- gas-phase dissociative electron attachment e⁻ + Ga(SMe)3 → Ga(SMe)2 + SMe⁻: ωB97M-V//ωB97X-D3(BJ) (remark: not checked against measurements) thermochemical threshold energy at 0 K 1.54 eV
- wurtzite-type ZnO with magnesium substituted on 4.17% of the cation sites, stress-free, one quasi-random Zn46Mg2O48 cell: r²SCAN (remark: not checked against measurements) electromechanical coupling kt² 8.2 %
- Si, lithium–gallium complex (Li$_\text{i}$–Ga$_\text{Si}$), in its lowest form at each charge: DD-r²SCAN relaxation volume (charge 0) 8.4 Å³, slope of the formation energy with tensile biaxial strain in the (001) plane (charge 0) -66 meV/%, slope of the formation energy with tensile strain under uniaxial stress along [110] (charge 0, minimum over orientations) -33 meV/%, slope of the formation energy with tensile strain under uniaxial stress along [110] (charge 0, maximum over orientations) -28 meV/%
- clean Ru(0001), reaction HfCl4 → HfCl3* + Cl* at a full inhibitor layer of pyridine (bound by pyridine → pyridine*; 2.5 per nm²), 1.57 nm² cell: r²SCAN+rVV10 (remark: not checked against measurements; the inhibitors move aside, over an unknown barrier) transition-state energy (relative to the separated reactants) -1.14 eV, activation barrier (from the adsorbed state) 0.28 eV, shift of the transition-state energy by the inhibitor (inhibited less uninhibited surface, each at its best site) 1.68 eV, reaction energy (from the separated reactants to the adsorbed products) -2.08 eV